{"formula": "Al5PSb4", "sg": "I-4, no. 82", "xc": "GGA-PBEsol", "softest optical mode frequency at q = 0 (negative if unstable) [cm-1]": 80.04}